DFT results

r²SCAN gives neutral Zr_Ca in Ca2ZrPd9 (P4/mmm, tetragonal) (periodic cell with 24 atoms) a mean density of states in a window of roughly ±0.4 eV centred on E_F of 0.528 states/eV per atom. HSE gives Nb4Co5NiAl2 (Amm2, orthorhombic) a mean density of states in a window of roughly ±0.4 eV centred on E_F of 0.665 states/eV per atom. rev-vdW-DF2 gives neutral v_Bi (site 1 of 3) in Ba2YAg3Bi4 (P-4m2, tetragonal) (periodic cell with 30 atoms) a mean density of states in a window of roughly ±0.4 eV centred on E_F of 0.446 states/eV per atom. LDA predicts that neutral v_Te in TiTe2 (R-3m, rhombohedral) (periodic cell with 36 atoms) has a mean density of states in a window of roughly ±0.4 eV centred on E_F of 0.557 states/eV per atom. r²SCAN predicts that Bi_Nd in NdTlS2 (R-3m, rhombohedral) (substituted fraction x = 1/7) has a mean density of states in a window of roughly ±0.4 eV centred on E_F of 0.049 states/eV per atom, an electron spin polarization in an energy window around E_F of 97.17 %, a net spin magnetic moment per cell of 18 Bohr magnetons and a largest single-site spin moment (m_max) of 2.740 Bohr magnetons. HSE gives In5Al (Fmmm, orthorhombic) a mean density of states in a window of roughly ±0.4 eV centred on E_F of 0.391 states/eV per atom. r²SCAN gives Sn_Al in AlB2 (P6/mmm, hexagonal) (substituted fraction x = 1/8) a mean density of states in a window of roughly ±0.4 eV centred on E_F of 0.136 states/eV per atom. GGA-PBEsol gives neutral v_Ta in ordered TaW0.5Mo0.5P2 (P-6m2, hexagonal) (periodic cell with 32 atoms) (remark: doubtful: the average over energy may be far from the value at the Fermi level itself, and can even change the other way) a mean density of states in a window of roughly ±0.4 eV centred on E_F of 0.389 states/eV per atom. LAK predicts that MgGa12 (Im-3) has a mean density of states in a window of roughly ±0.4 eV centred on E_F of 0.340 states/eV per atom. optB86b-vdW gives Hf_Nb in C15 NbCo2 (substituted fraction x = 1/8) a mean density of states in a window of roughly ±0.4 eV centred on E_F of 1.592 states/eV per atom, an electron spin polarization in an energy window around E_F of -7.72 %, a net spin magnetic moment per cell of 4.848 Bohr magnetons and a largest single-site spin moment (m_max) of 0.346 Bohr magnetons. vdW-DF2 predicts that CoAl6Si2 (P31m, trigonal) has a mean density of states in a window of roughly ±0.4 eV centred on E_F of 0.248 states/eV per atom. r²SCAN predicts that Sn_Al in Hf2WAl3 (R-3m, rhombohedral) (substituted fraction x = 1/12) has a mean density of states in a window of roughly ±0.4 eV centred on E_F of 0.542 states/eV per atom. r²SCAN gives YHfIr2 (Immm, orthorhombic) a mean density of states in a window of roughly ±0.4 eV centred on E_F of 0.600 states/eV per atom. r²SCAN gives neutral v_Zr in ZrIn2Ga (I4/mmm, tetragonal) (periodic cell with 36 atoms) a mean density of states in a window of roughly ±0.4 eV centred on E_F of 0.335 states/eV per atom. GGA-PBEsol gives Hf_Ca in CaIn3 (P63/mmc, hexagonal) (substituted fraction x = 1/6) a mean density of states in a window of roughly ±0.4 eV centred on E_F of 0.476 states/eV per atom. r2SCAN+D3(BJ)-ATM predicts that a neutral N interstitial in Hf4ZnN2S (P-6m2) (32-atom cell) has a mean density of states in a window of roughly ±0.4 eV centred on E_F of 0.271 states/eV per atom. LDA predicts that neutral v_Mo in Ti2MoAl5 (P4/mmm, tetragonal) (periodic cell with 32 atoms) has a mean density of states in a window of roughly ±0.4 eV centred on E_F of 0.693 states/eV per atom. HSE predicts that Zn substituting for Al in V2Ir3Al (P4/mmm) (1 in 4) has a mean density of states in a window of roughly ±0.4 eV centred on E_F of 0.593 states/eV per atom. r2SCAN+SOC gives Cr4PtRh11 (I4/mmm) a mean density of states in a window of roughly ±0.4 eV centred on E_F of 1.010 states/eV per atom, a largest single-site spin moment (m_max) of 2.897 Bohr magnetons and a highest atom-resolved orbital moment m_L in absolute value of 0.069 Bohr magnetons. r2SCAN+rVV10 predicts that Mn_V in VTe2 (P-3m1, trigonal) (substituted fraction x = 1/9) has a mean density of states in a window of roughly ±0.4 eV centred on E_F of 0.591 states/eV per atom, an electron spin polarization in an energy window around E_F of 60.84 %, a net spin magnetic moment per cell of 13.91 Bohr magnetons and a largest single-site spin moment (m_max) of 3.483 Bohr magnetons. GGA-PBEsol predicts that B_Si (site 2 of 3) in Hf2WSi3C6 (P3m1, trigonal) (substituted fraction x = 1/9) has a mean density of states in a window of roughly ±0.4 eV centred on E_F of 0.240 states/eV per atom. HSE predicts that Zr6AlGa2N3 (C2/m, monoclinic) has a mean density of states in a window of roughly ±0.4 eV centred on E_F of 0.306 states/eV per atom, a VRH shear modulus G of 90.69 GPa, a Young's modulus (Voigt–Reuss–Hill average) of 227.0 GPa, a maximum zone-centre vibrational frequency of the computational cell of 530.4 cm^-1, a Voigt-Reuss-Hill Poisson ratio ν_VRH of 0.252 and a polycrystalline longitudinal sound velocity of 6.476 km s⁻¹. v2-sregTM gives Mn_Fe (site 6 of 6) in Fe6Co4PdNi (P4mm, tetragonal) (with 8.33% manganese) a mean density of states in a window of roughly ±0.4 eV centred on E_F of 0.758 states/eV per atom, an electron spin polarization in an energy window around E_F of -59.84 %, a net spin magnetic moment per cell of 50.23 Bohr magnetons and a largest single-site spin moment (m_max) of 3.084 Bohr magnetons. rev-vdW-DF2 predicts that neutral v_Pt (next to 1 Pt and 4 Sb) in BaPt2Sb2 (C2/m, monoclinic) (periodic cell with 40 atoms) has a mean density of states in a window of roughly ±0.4 eV centred on E_F of 0.489 states/eV per atom. vdW-DF-cx gives Ti substituting for Cr (site 2 of 2) in Cr2AlC (R3m) (1 in 14) a mean density of states in a window of roughly ±0.4 eV centred on E_F of 0.834 states/eV per atom. GGA-PBEsol gives Ga_Cd in CdBi2 (I4122, tetragonal) (substituted fraction x = 1/8) a mean density of states in a window of roughly ±0.4 eV centred on E_F of 0.229 states/eV per atom. SG4 predicts that Ti4MoIr3 (Fmmm, orthorhombic) has a mean density of states in a window of roughly ±0.4 eV centred on E_F of 0.615 states/eV per atom. HSE predicts that neutral v_N (next to 1 Mo and 3 W) in WMo2AlN4 (P3m1, trigonal) (periodic cell with 32 atoms) has a mean density of states in a window of roughly ±0.4 eV centred on E_F of 0.326 states/eV per atom. WC gives Sr_Mo in body-centered cubic Mo (with 3.12% strontium) a mean density of states in a window of roughly ±0.4 eV centred on E_F of 0.634 states/eV per atom. r²SCAN gives Ba3Sr2Al5Sn (P-6m2, hexagonal) (remark: doubtful) a mean density of states in a window of roughly ±0.4 eV centred on E_F of 0.381 states/eV per atom. r²SCAN gives Ru_Fe (site 1 of 4) in Nb3CrFe8 (Cm, monoclinic) (substituted fraction x = 1/24) (remark: doubtful: the cells may be in different spin or electronic states, so their differences needn't come from the stated change) a mean density of states in a window of roughly ±0.4 eV centred on E_F of 0.961 states/eV per atom, an electron spin polarization in an energy window around E_F of 3.34 %, a net spin magnetic moment per cell of 5.093 Bohr magnetons and a largest single-site spin moment (m_max) of 3.356 Bohr magnetons. HSE gives Y4InSe3 (I4/mmm, tetragonal) a mean density of states in a window of roughly ±0.4 eV centred on E_F of 0.242 states/eV per atom, a VRH shear modulus G of 42.60 GPa, a Young's modulus (Voigt–Reuss–Hill average) of 106.4 GPa, a second-order elastic constant C11 of 172.7 GPa, a second-order elastic constant C12 of 19.49 GPa and a second-order elastic constant C13 of 20.13 GPa.